First-principles data

- orthorhombic IrOs2Te6 in Pnma, compare: mixture: GGA-PBEsol DFT energy gap at the PBEsol level 0.00 eV